Computed values

crystal; case; method; remark; energy difference ΔE vs. the polar structure [meV per 10-atom cell]
a CuInP2S6-type monolayer of CuInP2S6; in a form with no polar shift, on the polar form's lattice; DFT-LDA; not checked against measurements; 214.43